In2AlAs2Sb (Imm2), +1.2% biaxial strain in the (010) plane by HSE06 -> calculated direct gap Eg,dir 0.770 eV